Task: estimate the RPBE on rescaled r2SCAN geometries result for Cl trapped at a vacancy of Al in PtAl2 (space group Fm-3m) (remark: not checked against measurements; the lowest interstitial has a host atom off its site, which may take a high barrier to reach; in the undisturbed crystal it would dissolve less, bind to vacancies much more strongly and perhaps move faster).
Answer: log10 of the vacancy concentration per host atom required to trap 50% of the Cl at 100 °C -8.1, log10 of the vacancy concentration per host atom required to trap 50% of the Cl at 400 °C -4.3 and log10 of the vacancy concentration per host atom required to trap 50% of the Cl at 800 °C -2.6